Relaxed structures from a DFT study of interstitial O near the interface of amorphous HfO2 on amorphous In2O3

They can include metastable forms and reference structures, such as a clean host or a free molecule. Learned potentials proposed many of the starting structures, and made any amorphous part.

A periodic cell (Hf40In52O159, charge +2), relaxed in r2SCAN:
251
Lattice="11 0 0 0 11 0 0 0 26.2338" pbc="T T T"
O 10.527 5.118 0.033
Hf 7.469 8.357 0.052
O 10.964 9.397 0.091
Hf 5.451 5.558 0.251
O 5.784 9.549 0.275
O 9.59 7.197 0.473
In 9.805 0.138 0.56
O 1.082 0.758 0.563
O 3.807 6.562 0.639
O 7.696 0.79 0.673
O 2.576 3.698 0.851
In 1.756 5.758 0.861
O 9.604 5.809 0.899
O 2.828 9.65 1.176
In 5.699 0.418 1.402
In 0.763 2.768 1.397
O 8.632 9.378 1.528
O 3.742 1.343 1.579
In 4.384 8.346 1.625
O 6.47 7.401 1.708
O 9.887 1.937 1.769
In 7.948 2.898 2.008
O 5.506 4.745 2.062
In 10.714 8.476 2.082
O 1.381 7.239 2.374
In 2.167 0.118 2.512
O 0.715 4.604 2.472
O 6.085 2.116 2.569
In 4.181 3.161 2.655
O 8.186 4.682 3.162
O 0.238 10.223 3.238
O 5.67 10.166 3.16
O 1.357 1.909 3.289
In 7.541 9.087 3.273
In 6.497 6.004 3.45
In 10.145 5.425 3.631
O 9.623 7.519 3.631
O 4.247 7.587 3.586
In 10.248 1.328 3.852
O 8.236 1.915 3.97
O 3.333 4.602 4.109
In 2.407 6.606 4.067
In 6.373 0.96 4.503
O 2.786 10.531 4.509
O 4.31 2.138 4.551
O 10.341 3.378 4.601
In 1.454 3.625 4.551
O 6.968 7.658 4.626
O 7.989 10.373 4.86
In 4.446 9.136 5.02
O 0.844 5.61 5.152
In 0.962 9.749 5.338
In 8.29 3.606 5.367
O 6.361 5.068 5.377
O 2.312 8.072 5.612
O 10.7 0.531 5.71
O 9.136 5.538 5.725
In 8.88 7.588 5.662
In 4.76 3.805 5.761
O 5.179 10.914 6.04
In 3.237 0.995 6.053
O 6.706 2.443 6.115
O 1.812 2.662 6.388
O 10.387 8.883 6.492
In 9.009 10.563 6.633
O 4.763 8.119 6.876
In 10.734 5.028 6.997
In 6.115 6.365 7.122
O 4.227 5.323 7.197
O 7.643 7.912 7.323
O 4.231 2.44 7.389
O 9.685 3.115 7.351
In 2.905 6.998 7.354
O 1.895 10.901 7.411
In 0.321 1.618 7.498
In 5.993 1.356 7.733
O 1.633 5.186 7.971
O 7.456 10.825 8.029
In 5.941 9.273 8.304
O 10.174 0.052 8.396
O 10.194 6.554 8.352
In 2.922 3.647 8.456
O 7.373 5.061 8.548
In 0.256 9.149 8.637
O 1.784 7.776 8.864
O 4.658 10.971 8.872
In 8.319 7.024 9.162
O 5.963 7.339 9.197
O 1.537 2.148 9.297
In 8.707 3.397 9.261
In 2.624 0.285 9.491
O 6.617 2.318 9.526
O 10.507 4.275 9.824
In 0.764 5.991 9.75
O 9.508 8.81 9.763
In 8.645 10.77 9.974
O 4.038 4.197 10.096
In 6.049 4.449 10.105
O 6.601 9.824 10.431
O 1.296 10.007 10.447
O 9.354 1.738 10.609
In 5.592 0.704 10.734
In 0.355 2.855 11.056
O 7.862 4.165 11.226
O 7.936 7.186 11.249
In 5.722 7.827 11.236
O 3.619 0.984 11.258
O 3.6 7.344 11.29
O 1.655 4.7 11.479
O 0.459 7.116 11.473
O 5.758 5.731 11.796
In 2.016 8.566 11.791
In 3.659 5.316 11.942
In 9.673 8.211 11.868
O 8.955 10.222 12.077
O 6.746 1.007 12.382
In 8.251 2.485 12.372
O 0.988 1.586 12.713
O 10.222 3.65 12.822
In 7.74 5.682 12.763
In 3.107 2.058 12.95
In 0.253 5.473 12.98
O 4.387 3.62 13.12
O 5.82 8.684 13.168
In 10.509 10.991 13.246
O 0.182 9.039 13.306
In 7.218 10.199 13.357
O 9.521 6.727 13.451
O 3.087 9.02 13.538
O 9.266 1.533 13.982
O 7.18 3.427 14.086
O 1.532 3.991 14.247
O 4.015 6.034 14.185
O 3.668 0.947 14.594
Hf 0.127 2.642 14.584
O 6.783 5.949 14.587
Hf 4.498 8.065 14.714
O 8.712 9.229 14.746
Hf 5.381 4.297 14.78
O 0.818 6.468 14.75
In 2.229 10.384 14.818
O 0.504 0.529 15.103
Hf 10.459 8.006 15.133
O 6.904 0.354 15.167
Hf 2.435 5.49 15.532
Hf 7.95 2.218 15.591
O 9.678 3.637 15.622
O 6.148 8.376 15.834
O 1.195 8.818 15.764
O 3.585 3.824 15.928
O 3.858 9.73 16.086
Hf 4.927 0.591 16.198
O 5.914 2.605 16.238
O 9.276 6.536 16.308
O 3.345 7.173 16.332
Hf 7.166 6.815 16.42
Hf 8.101 10.083 16.524
O 9.142 0.847 16.587
O 0.891 2.422 16.599
O 5.701 5.349 16.692
O 10.082 9.438 16.948
Hf 9.421 4.726 17.287
Hf 0.099 0.717 17.378
O 1.753 5.043 17.39
Hf 2.295 8.505 17.408
O 8.05 3.234 17.456
O 6.247 10.67 17.483
O 3.683 1.156 17.633
Hf 2.579 3.093 17.635
O 7.847 8.351 17.775
O 1.569 10.397 17.883
Hf 6.245 3.98 17.979
O 7.655 5.605 18.248
O 0.679 7.474 18.179
O 4.412 3.432 18.555
O 10.619 4.421 18.808
Hf 9.928 8.588 18.801
O 8.474 10.361 18.835
O 10.107 1.501 19.045
O 1.517 1.637 18.958
Hf 6.577 9.636 19.138
O 3.188 8.983 19.258
Hf 2.941 0.117 19.369
Hf 1.24 5.787 19.378
O 5.848 7.797 19.447
O 2.14 3.85 19.648
O 3.192 6.197 19.617
O 9.112 7.121 19.913
O 4.987 10.71 19.895
Hf 0.26 2.883 20.124
O 6.172 4.431 20.099
Hf 7.172 6.372 20.208
O 10.522 9.823 20.262
Hf 8.968 0.545 20.424
Hf 4.106 3.633 20.519
O 7.233 1.745 20.586
Hf 4.046 7.6 20.57
O 0.596 7.353 20.72
O 3.689 1.665 20.817
O 7.192 10.193 21.095
O 0.306 4.864 21.215
O 1.969 10.686 21.216
O 8.426 5.118 21.344
O 9.596 2.445 21.353
Hf 5.651 0.729 21.52
O 5.523 6.587 21.621
Hf 7.475 3.432 21.791
Hf 9.941 6.493 21.816
Hf 0.899 9.041 21.76
O 1.11 2.403 21.997
O 3.238 4.682 21.984
O 7.791 7.649 21.969
O 2.837 7.969 22.144
O 5.428 2.823 22.158
O 9.368 0.06 22.369
O 10.074 8.461 22.657
O 4.306 10.827 22.716
Hf 2.52 1 22.801
Hf 8.131 9.503 22.915
Hf 1.354 4.389 23.034
Hf 10.31 1.691 23.265
O 6.57 4.694 23.315
O 0.567 6.348 23.32
Hf 6.652 6.709 23.42
O 6.815 0.25 23.514
O 8.289 2.787 23.533
Hf 4.489 4.36 23.613
O 0.856 0.477 23.774
O 3.037 2.769 23.787
O 9.043 6.29 23.826
O 1.19 8.911 23.891
O 6.405 8.728 24.027
O 10.841 3.537 24.087
Hf 2.719 7.24 24.116
O 4.726 6.365 24.183
O 2.588 5.186 24.436
Hf 5.041 10.292 24.545
Hf 10.573 7.759 24.691
In 9.026 4.475 24.83
O 3.153 0.38 24.856
O 3.585 8.883 24.942
O 8.81 8.976 24.855
O 9.382 1.029 24.97
Hf 7.432 1.656 25.088
O 5.461 1.114 25.545
O 4.929 3.88 25.546
O 7.002 6.511 25.549
Hf 1.835 10.022 25.61
O 1.355 7.276 25.697
In 3.518 2.227 25.842
O 7.773 3.456 26.144

A periodic cell (Hf40In52O159), relaxed in r2SCAN:
251
Lattice="11 0 0 0 11 0 0 0 26.2338" pbc="T T T"
O 10.869 9.441 0.024
O 9.514 7.094 0.209
Hf 7.705 8.172 0.182
O 5.878 9.47 0.247
O 0.042 4.534 0.327
Hf 5.599 5.452 0.323
In 1.822 5.694 0.529
O 3.912 6.427 0.548
In 9.844 0.232 0.598
O 1.054 0.692 0.673
O 7.723 0.884 0.749
O 2.726 3.65 0.975
O 2.864 9.593 1.201
In 5.724 0.327 1.399
In 0.773 2.883 1.406
In 4.421 8.244 1.474
O 3.773 1.244 1.597
O 6.512 7.217 1.669
O 8.676 9.308 1.663
O 9.909 1.982 1.881
In 10.702 8.3 1.929
In 7.926 2.849 2.05
O 5.582 4.589 2.109
O 1.465 7.184 2.078
In 2.137 0.106 2.495
O 6.092 1.997 2.652
In 4.18 3.041 2.696
O 0.989 4.694 2.892
O 8.244 4.701 3.045
O 0.203 10.129 3.111
O 5.618 10.101 3.205
O 1.371 1.918 3.301
In 7.491 9.118 3.331
O 4.27 7.419 3.438
In 6.476 5.913 3.471
In 10.148 5.301 3.639
O 9.98 7.418 3.745
In 2.348 6.391 3.78
In 10.287 1.385 3.904
O 8.246 1.95 4.084
O 3.485 4.467 4.173
O 7.133 7.544 4.534
O 2.686 10.514 4.529
In 6.336 0.903 4.571
O 4.342 1.955 4.654
In 1.557 3.564 4.67
O 10.412 3.374 4.772
In 4.234 8.992 4.87
O 7.889 10.385 4.932
In 0.794 9.555 5.074
O 2.232 7.997 5.278
O 6.406 4.964 5.425
In 8.293 3.537 5.51
O 1.245 5.55 5.559
O 10.704 0.441 5.7
O 9.217 5.453 5.689
In 8.94 7.484 5.672
In 4.789 3.672 5.816
In 3.204 0.832 6.149
O 6.689 2.337 6.221
O 5.098 10.639 6.166
O 1.833 2.524 6.453
O 10.352 8.858 6.485
O 4.603 7.871 6.664
In 8.982 10.522 6.663
In 10.743 4.91 7.037
In 2.608 6.692 6.994
O 4.163 5.154 7.232
In 6.009 6.295 7.156
O 7.567 7.856 7.206
O 9.621 3.067 7.428
In 0.318 1.557 7.534
O 4.211 2.299 7.475
O 1.874 10.856 7.607
In 6.002 1.329 7.886
In 5.721 9.287 7.893
O 1.562 5 8.136
O 7.399 10.728 8.081
O 10.076 6.451 8.308
O 10.114 0.074 8.401
In 2.959 3.58 8.539
O 7.272 5.112 8.595
O 1.692 7.672 8.579
In 0.362 9.243 8.59
O 4.698 10.912 9.015
In 8.26 7.135 9.101
O 5.932 7.601 9.13
In 8.684 3.458 9.335
O 1.5 2.134 9.364
In 2.654 0.311 9.601
O 6.618 2.347 9.614
In 0.7 6.048 9.72
O 9.553 8.834 9.705
O 10.446 4.333 9.948
In 8.617 10.778 10
O 4.031 4.167 10.184
In 6.023 4.457 10.183
O 1.336 9.959 10.447
O 9.323 1.78 10.634
O 6.679 9.976 10.844
In 5.576 0.775 10.872
In 0.347 2.873 11.084
O 7.915 7.277 11.197
In 5.68 7.977 11.183
O 3.598 1.094 11.339
O 7.831 4.243 11.286
O 3.564 7.422 11.272
O 1.655 4.726 11.523
O 0.454 7.144 11.454
O 5.728 5.867 11.746
In 9.679 8.256 11.822
In 1.988 8.593 11.88
In 3.642 5.407 11.957
O 9.029 10.278 12.071
In 8.271 2.572 12.421
O 6.717 1.179 12.512
O 0.965 1.602 12.744
In 7.675 5.827 12.752
O 10.22 3.68 12.857
In 3.047 2.22 13.02
In 0.223 5.507 12.96
O 4.429 3.705 13.123
O 5.822 8.675 13.196
In 7.192 10.25 13.239
In 10.486 0.003 13.329
O 0.202 9.054 13.297
O 9.497 6.786 13.415
O 3.115 9.096 13.562
O 9.263 1.58 14.016
O 7.198 3.528 14.148
O 1.568 3.982 14.236
O 3.981 6.102 14.17
O 3.646 1.036 14.612
Hf 0.118 2.677 14.606
O 6.717 6.054 14.581
O 0.789 6.485 14.735
Hf 4.516 8.115 14.725
O 8.736 9.312 14.692
Hf 5.384 4.357 14.801
In 2.241 10.459 14.834
O 0.495 0.57 15.137
Hf 10.446 8.058 15.134
O 6.889 0.383 15.153
Hf 2.424 5.543 15.527
Hf 7.927 2.246 15.603
O 9.679 3.677 15.635
O 1.198 8.867 15.735
O 3.584 3.889 15.931
O 6.16 8.464 15.852
O 3.854 9.787 16.098
Hf 4.919 0.658 16.207
O 5.892 2.645 16.243
O 9.242 6.582 16.267
O 3.337 7.218 16.34
Hf 7.152 6.88 16.437
Hf 8.08 10.117 16.492
O 9.126 0.883 16.594
O 0.886 2.472 16.606
O 5.691 5.404 16.703
O 10.06 9.453 16.91
Hf 9.397 4.781 17.275
Hf 0.078 0.785 17.403
O 1.728 5.09 17.368
Hf 2.285 8.573 17.394
O 8.031 3.28 17.455
O 6.248 10.766 17.49
O 3.66 1.204 17.644
Hf 2.564 3.154 17.645
O 7.843 8.416 17.758
O 1.529 10.458 17.885
Hf 6.235 4.032 17.993
O 0.666 7.532 18.125
O 7.654 5.662 18.226
O 4.395 3.48 18.554
O 10.601 4.492 18.78
Hf 9.931 8.668 18.806
O 8.481 10.419 18.831
O 10.08 1.596 19.042
O 1.491 1.707 18.963
Hf 6.57 9.726 19.134
O 3.15 9.08 19.239
Hf 2.911 0.198 19.404
Hf 1.206 5.867 19.356
O 5.831 7.886 19.364
O 2.119 3.926 19.631
O 3.156 6.29 19.569
O 9.078 7.224 19.883
O 4.956 10.764 19.927
Hf 0.235 2.968 20.126
O 6.148 4.516 20.06
Hf 7.155 6.449 20.183
O 10.523 9.935 20.239
Hf 8.938 0.645 20.431
Hf 4.08 3.708 20.521
Hf 4.04 7.687 20.508
O 7.197 1.82 20.557
O 0.523 7.45 20.645
O 3.646 1.745 20.814
O 7.183 10.287 21.07
O 0.294 4.968 21.158
O 9.54 2.576 21.318
O 8.425 5.197 21.281
O 1.92 10.802 21.264
Hf 5.615 0.825 21.547
O 5.506 6.672 21.509
Hf 0.873 9.118 21.718
Hf 7.469 3.522 21.779
Hf 9.886 6.587 21.826
O 1.054 2.49 22.001
O 3.186 4.742 21.992
O 7.809 7.668 21.952
O 2.814 8.075 22.05
O 5.411 2.912 22.085
O 9.338 0.194 22.373
O 10.031 8.59 22.629
O 4.244 10.988 22.758
Hf 2.452 1.11 22.896
Hf 8.057 9.618 22.883
Hf 1.255 4.517 23
O 6.511 4.796 23.202
O 0.631 6.512 23.22
Hf 10.145 1.932 23.312
Hf 6.554 6.814 23.364
O 6.77 0.338 23.522
O 8.149 2.738 23.477
Hf 4.496 4.408 23.587
O 6.194 8.84 23.656
O 3.265 2.757 23.772
O 10.542 3.917 23.836
O 1.191 9.073 23.808
O 9.134 6.403 23.858
O 0.71 0.418 23.955
O 4.602 6.442 23.969
Hf 2.676 7.308 23.991
O 0.948 1.8 24.429
O 2.484 5.213 24.494
Hf 5.036 10.305 24.529
Hf 10.488 7.923 24.657
O 8.614 9.076 24.811
O 3.09 0.357 24.914
O 3.584 8.869 24.928
O 9.32 1.173 25.032
Hf 7.401 1.819 25.126
In 9.366 4.918 25.389
O 6.903 6.562 25.433
O 5.018 3.877 25.496
O 5.471 1.115 25.595
O 1.34 7.44 25.601
Hf 1.84 9.941 25.678
In 3.547 2.215 25.859
O 7.83 3.65 26.195

A periodic cell (Hf40In52O159, charge -1, net moment 1 μB), relaxed in r2SCAN:
251
Lattice="11 0 0 0 11 0 0 0 26.2338" pbc="T T T"
O 10.897 9.454 0.015
Hf 5.411 5.589 0.223
Hf 7.603 8.222 0.166
O 5.836 9.516 0.234
O 9.466 7.134 0.26
O 1.027 0.808 0.502
O 3.72 6.543 0.503
In 9.783 0.169 0.632
O 10.805 4.64 0.56
O 7.7 0.807 0.731
In 1.677 5.727 0.807
O 2.608 3.7 0.922
O 2.81 9.767 1.095
In 0.669 2.843 1.19
In 5.68 0.383 1.374
In 4.24 8.323 1.485
O 3.747 1.339 1.555
O 6.316 7.275 1.567
O 8.621 9.288 1.64
O 9.847 1.956 1.84
In 10.689 8.367 1.925
In 7.901 2.898 2.025
O 5.451 4.687 2.003
O 1.546 7.448 2.144
In 2.089 0.207 2.435
O 6.069 2.071 2.601
In 4.144 3.123 2.664
O 8.197 4.849 2.808
O 1.05 4.954 2.902
O 0.13 10.268 3.044
O 1.319 2.044 3.166
O 5.56 10.197 3.189
In 7.423 9.231 3.322
In 6.405 5.968 3.382
In 10.08 5.346 3.516
O 4.231 7.509 3.458
O 10.044 7.47 3.741
In 10.261 1.471 3.872
In 2.308 6.529 3.862
O 8.216 2.095 4.077
O 3.488 4.531 4.166
O 7.158 7.576 4.428
In 6.306 1.006 4.549
O 2.628 10.606 4.467
O 4.33 2.013 4.623
In 1.552 3.649 4.595
O 10.413 3.481 4.66
In 4.186 9.084 4.885
O 7.858 10.502 4.897
In 0.744 9.643 5.026
O 2.201 8.121 5.346
O 6.397 5.013 5.359
In 8.28 3.6 5.571
O 9.216 5.503 5.625
O 1.311 5.61 5.605
In 8.935 7.535 5.613
O 10.663 0.52 5.669
In 4.765 3.731 5.801
In 3.17 0.897 6.119
O 6.664 2.395 6.237
O 5.05 10.69 6.161
O 1.793 2.569 6.371
O 10.321 8.927 6.455
In 8.95 10.58 6.648
O 4.597 7.908 6.657
In 10.766 4.986 6.979
In 2.631 6.755 7.033
In 6.019 6.331 7.122
O 7.559 7.887 7.153
O 4.181 5.196 7.253
O 9.637 3.15 7.407
In 0.315 1.612 7.516
O 4.175 2.341 7.46
O 1.853 10.914 7.606
In 5.973 1.375 7.897
In 5.696 9.333 7.886
O 7.376 10.762 8.081
O 1.557 5.033 8.158
O 10.062 6.469 8.289
O 10.095 0.134 8.385
In 2.969 3.632 8.558
O 7.286 5.143 8.586
O 1.675 7.722 8.6
In 0.364 9.313 8.563
O 4.689 10.952 9.034
In 8.253 7.189 9.07
O 5.959 7.647 9.119
In 8.707 3.509 9.343
O 1.495 2.182 9.358
In 2.647 0.362 9.61
O 6.615 2.378 9.625
In 0.669 6.092 9.704
O 9.561 8.869 9.688
O 10.435 4.392 10.033
In 8.613 10.813 9.995
O 4.048 4.189 10.203
In 6.04 4.485 10.174
O 1.331 10 10.458
O 9.334 1.815 10.638
In 5.572 0.821 10.893
O 6.671 10.005 10.875
In 0.363 2.888 11.097
O 7.931 7.308 11.183
In 5.683 8.006 11.174
O 7.83 4.259 11.316
O 3.578 7.429 11.256
O 3.59 1.132 11.364
O 0.474 7.153 11.46
O 1.682 4.713 11.57
O 5.74 5.899 11.737
In 9.701 8.27 11.806
In 2.009 8.61 11.855
In 3.663 5.414 11.972
O 9.047 10.285 12.067
In 8.292 2.584 12.442
O 6.739 1.19 12.528
In 7.678 5.868 12.736
O 0.964 1.589 12.752
O 10.241 3.673 12.9
In 0.229 5.506 12.947
In 3.045 2.243 13.065
O 4.476 3.695 13.134
O 5.846 8.657 13.214
In 7.207 10.248 13.223
In 10.523 0 13.308
O 0.221 9.045 13.31
O 9.514 6.792 13.409
O 3.13 9.056 13.566
O 9.284 1.555 14.03
O 7.225 3.481 14.194
O 3.99 6.08 14.176
O 1.628 3.906 14.252
O 3.665 1 14.618
Hf 0.138 2.647 14.62
O 6.733 6.016 14.582
Hf 4.539 8.084 14.729
O 8.745 9.267 14.698
Hf 5.42 4.313 14.813
O 0.794 6.418 14.753
In 2.258 10.412 14.845
Hf 10.461 8.025 15.129
O 6.916 0.342 15.161
O 0.519 0.532 15.15
Hf 2.447 5.498 15.538
Hf 7.958 2.197 15.627
O 9.707 3.634 15.67
O 1.223 8.805 15.75
O 3.618 3.852 15.948
O 6.184 8.409 15.87
O 3.881 9.742 16.097
Hf 4.947 0.612 16.201
O 5.922 2.593 16.273
O 9.261 6.531 16.278
Hf 7.177 6.826 16.446
O 3.366 7.168 16.357
Hf 8.1 10.06 16.494
O 9.158 0.819 16.607
O 0.91 2.434 16.624
O 5.728 5.354 16.718
O 10.07 9.364 16.915
Hf 9.424 4.739 17.304
Hf 0.114 0.742 17.409
O 1.764 5.053 17.391
Hf 2.303 8.502 17.418
O 8.065 3.228 17.486
O 6.269 10.7 17.488
O 3.683 1.162 17.631
Hf 2.592 3.111 17.655
O 7.849 8.352 17.785
O 1.556 10.394 17.89
Hf 6.266 3.98 18.01
O 0.692 7.479 18.183
O 7.678 5.612 18.254
O 4.426 3.426 18.565
O 10.634 4.436 18.804
Hf 9.937 8.606 18.822
O 8.505 10.358 18.835
O 1.521 1.647 18.967
O 10.108 1.53 19.051
Hf 6.592 9.656 19.135
O 3.213 8.998 19.242
Hf 2.956 0.125 19.377
Hf 1.24 5.809 19.408
O 5.864 7.821 19.453
O 2.151 3.866 19.643
O 3.19 6.229 19.624
O 9.135 7.132 19.902
O 4.996 10.725 19.903
Hf 0.263 2.908 20.142
O 6.171 4.459 20.083
Hf 7.192 6.385 20.223
O 10.526 9.858 20.274
Hf 8.973 0.569 20.441
Hf 4.111 3.645 20.529
O 7.233 1.756 20.561
Hf 4.06 7.621 20.589
O 0.591 7.388 20.722
O 3.669 1.678 20.803
O 7.206 10.215 21.07
O 0.319 4.88 21.198
O 1.977 10.692 21.194
O 9.605 2.466 21.347
O 8.454 5.124 21.331
Hf 5.656 0.746 21.543
O 5.523 6.584 21.599
Hf 7.492 3.438 21.805
Hf 0.893 9.069 21.784
Hf 9.953 6.496 21.865
O 1.087 2.443 22.018
O 3.207 4.691 21.981
O 7.822 7.619 21.951
O 5.418 2.83 22.108
O 2.846 7.984 22.149
O 9.352 0.1 22.393
O 10.052 8.508 22.661
O 4.281 10.851 22.706
Hf 2.506 1.018 22.794
Hf 8.07 9.533 22.898
Hf 1.37 4.384 23.07
O 6.545 4.696 23.24
Hf 10.251 1.741 23.318
O 0.605 6.376 23.283
O 8.171 2.592 23.437
Hf 6.667 6.706 23.408
O 6.775 0.23 23.503
Hf 4.508 4.372 23.593
O 0.835 0.416 23.711
O 3.116 2.763 23.749
O 6.253 8.719 23.785
O 9.084 6.334 23.866
O 1.197 8.918 23.882
O 10.418 3.858 23.962
Hf 2.671 7.247 24.136
O 4.738 6.361 24.186
O 2.598 5.184 24.446
Hf 5.056 10.271 24.534
O 0.53 3.073 24.56
Hf 10.485 7.853 24.702
O 3.15 0.425 24.835
O 8.639 9.058 24.829
O 9.381 1.092 25.035
O 3.544 8.898 24.954
Hf 7.441 1.753 25.114
O 5.484 1.123 25.543
O 4.973 3.869 25.507
O 7.04 6.425 25.5
Hf 1.79 10.107 25.532
In 9.141 5.071 25.617
O 1.234 7.237 25.649
In 3.543 2.265 25.836
O 7.823 3.525 26.164

A periodic cell (Hf40In52O159, charge -2), relaxed in r2SCAN:
251
Lattice="11 0 0 0 11 0 0 0 26.2338" pbc="T T T"
O 7.528 3.509 0.002
O 10.832 9.417 0.044
Hf 5.367 5.554 0.119
Hf 7.613 8.117 0.266
O 5.78 9.45 0.313
O 0.998 0.753 0.425
In 0.363 2.758 0.395
O 3.636 6.549 0.403
O 9.425 7.11 0.384
In 9.622 0.07 0.636
O 7.623 0.836 0.731
O 2.298 3.583 0.696
O 10.354 4.598 0.683
In 1.714 5.622 0.874
O 2.766 9.818 1.149
In 5.619 0.381 1.338
In 4.161 8.307 1.423
O 3.691 1.394 1.529
O 6.264 7.161 1.534
O 9.899 1.9 1.748
O 8.597 9.309 1.703
In 7.858 2.733 1.943
In 10.721 8.35 1.945
O 5.199 4.698 1.957
O 1.62 7.501 2.149
In 2.035 0.295 2.421
O 6.003 2.044 2.638
In 4.079 3.083 2.715
O 1.126 5 2.839
In 10.024 5.169 2.829
O 7.987 4.646 3.029
O 0.146 10.217 3.081
O 5.529 10.208 3.221
In 6.151 6.001 3.345
O 1.364 1.982 3.388
O 4.247 7.481 3.432
In 7.382 9.25 3.356
O 9.999 7.169 3.564
In 10.319 1.511 3.815
In 2.251 6.556 3.886
O 8.25 1.938 3.979
O 3.426 4.538 4.211
O 10.304 3.632 4.428
O 7.179 7.523 4.352
In 6.301 0.999 4.533
O 2.686 10.589 4.454
O 4.318 2.031 4.638
In 1.449 3.705 4.595
In 4.218 9.091 4.854
O 7.79 10.446 4.97
In 8.172 3.757 5.129
In 0.823 9.704 5.064
O 6.254 5.09 5.291
O 2.249 8.117 5.376
In 8.988 7.38 5.457
O 10.666 0.528 5.657
O 1.268 5.627 5.652
In 4.716 3.757 5.811
O 8.975 5.43 6.035
In 3.166 0.937 6.068
O 6.689 2.498 6.116
O 5.099 10.746 6.144
O 10.342 8.832 6.319
O 1.793 2.608 6.384
O 4.69 7.924 6.604
In 9.013 10.495 6.613
In 10.734 4.969 7.042
In 2.666 6.713 7.036
In 6.114 6.337 7.077
O 7.66 7.901 7.097
O 4.236 5.22 7.313
In 0.356 1.572 7.53
O 4.211 2.341 7.454
O 9.825 3.071 7.512
O 1.909 10.886 7.528
In 6.051 1.388 7.752
In 5.817 9.336 7.799
O 7.461 10.792 8.054
O 1.598 5 8.182
O 10.188 0.009 8.36
O 10.181 6.498 8.402
In 2.996 3.595 8.58
O 7.331 5.158 8.611
O 1.768 7.686 8.615
In 0.394 9.2 8.577
O 4.786 10.939 8.935
In 8.315 7.173 9.046
O 6.041 7.671 9.076
In 8.772 3.485 9.323
O 1.58 2.105 9.383
In 2.736 0.272 9.521
O 6.689 2.381 9.509
O 9.603 8.844 9.725
In 0.768 6.025 9.776
In 8.716 10.788 10
O 10.484 4.35 10.091
In 6.078 4.46 10.147
O 4.098 4.071 10.25
O 1.434 9.929 10.398
O 9.375 1.777 10.621
In 5.695 0.812 10.739
O 6.745 9.989 10.841
In 0.435 2.833 11.114
In 5.727 7.978 11.125
O 7.968 7.28 11.184
O 3.621 7.402 11.23
O 3.72 0.946 11.286
O 7.847 4.227 11.325
O 0.512 7.139 11.496
O 1.726 4.742 11.561
O 5.763 5.874 11.706
In 9.742 8.246 11.836
In 2.058 8.584 11.866
In 3.705 5.386 11.991
O 9.07 10.249 12.11
In 8.361 2.566 12.437
O 6.742 1.228 12.459
In 7.684 5.858 12.742
O 1.161 1.671 12.784
In 3.232 2.066 12.943
O 10.291 3.635 12.89
In 0.282 5.487 12.998
O 4.47 3.655 13.159
O 5.896 8.633 13.167
In 7.168 10.28 13.153
O 0.352 9.031 13.335
O 9.538 6.767 13.431
O 3.212 8.914 13.61
In 10.297 10.753 13.727
O 9.319 1.524 14.023
O 7.257 3.421 14.232
O 4.022 6.068 14.19
O 1.569 4.067 14.322
O 3.76 0.866 14.556
Hf 0.255 2.619 14.565
O 6.654 6.009 14.562
Hf 4.683 8.022 14.738
O 8.95 9.349 14.72
Hf 5.455 4.245 14.837
O 0.867 6.497 14.785
In 2.274 10.328 14.761
O 6.969 0.244 15.138
O 0.621 0.557 15.203
Hf 10.463 7.915 15.243
Hf 8.001 2.095 15.627
O 9.731 3.47 15.619
Hf 2.489 5.513 15.568
O 6.475 8.419 15.784
O 1.143 8.927 15.888
O 3.654 3.848 15.984
O 3.917 9.686 16.108
Hf 4.956 0.581 16.225
O 9.241 6.337 16.153
O 5.932 2.49 16.271
O 3.445 7.185 16.395
Hf 7.239 6.704 16.505
O 9.23 0.62 16.616
O 0.974 2.512 16.641
Hf 8.055 9.922 16.584
O 5.844 5.212 16.716
O 9.722 8.77 17.077
Hf 9.503 4.595 17.248
O 1.823 5.099 17.416
Hf 2.441 8.589 17.418
Hf 0.146 0.875 17.485
O 3.541 1.093 17.538
O 8.128 3.081 17.458
O 6.297 10.649 17.484
Hf 2.658 3.136 17.704
Hf 6.354 3.883 18.081
O 7.907 5.453 18.186
O 0.883 7.494 18.197
O 7.176 7.977 18.194
O 1.153 10.267 18.203
O 4.495 3.312 18.688
O 10.684 4.446 18.792
O 8.523 10.188 18.896
O 1.538 1.716 19.005
O 10.085 1.596 19.086
Hf 10.377 8.763 19.064
O 3.34 9.092 19.211
Hf 6.517 9.777 19.308
Hf 1.186 5.864 19.409
Hf 2.98 0.222 19.49
O 5.89 5.229 19.544
O 2.147 3.99 19.617
O 3.167 6.346 19.726
O 5.019 0.063 19.773
O 9.317 7.248 19.821
Hf 7.289 6.675 19.944
Hf 0.267 2.961 20.186
O 5.807 8.175 20.238
Hf 4.112 4.502 20.341
O 7.255 2.09 20.377
Hf 8.902 0.628 20.522
O 10.496 10.105 20.583
O 0.599 7.637 20.737
Hf 3.955 7.754 20.846
O 3.517 1.7 20.917
O 7.172 10.512 21.15
O 0.222 4.957 21.184
O 8.298 5.217 21.175
O 2.139 10.559 21.244
Hf 5.519 1.312 21.372
O 9.607 2.479 21.442
O 5.328 3.458 21.591
O 5.095 6.278 21.778
Hf 9.844 6.57 21.843
O 7.786 7.617 21.873
O 1.063 2.475 22.043
Hf 7.619 3.48 22.044
O 2.962 4.741 21.985
Hf 0.853 9.225 22.066
O 2.767 8.039 22.402
O 9.158 0.235 22.535
O 4.552 0.102 22.722
Hf 2.611 1.062 22.73
O 9.977 8.53 22.76
O 6.639 1.932 23.033
Hf 7.997 9.569 22.971
Hf 1.289 4.446 23.095
Hf 10.358 1.736 23.343
O 0.404 6.308 23.333
Hf 4.463 4.472 23.426
O 6.575 4.697 23.38
Hf 6.61 6.714 23.353
O 0.817 0.244 23.458
O 6.05 8.699 23.515
O 3.247 2.761 23.655
O 8.731 3.208 23.771
O 8.97 6.256 23.799
O 1.124 8.803 24.099
O 4.74 6.382 24.316
O 7.088 10.797 24.297
O 2.577 5.18 24.419
Hf 2.681 7.23 24.372
O 0.354 3.222 24.482
Hf 5.082 10.273 24.528
O 3.08 0.406 24.755
Hf 10.396 7.719 24.785
O 8.527 8.774 24.826
Hf 7.417 1.744 24.939
O 9.454 1.187 25.104
O 3.538 8.913 25.099
O 4.865 3.915 25.398
In 8.854 4.836 25.354
O 7.029 6.407 25.456
O 5.412 1.159 25.554
Hf 1.771 10.125 25.592
O 1.115 7.027 25.741
In 3.558 2.291 25.757
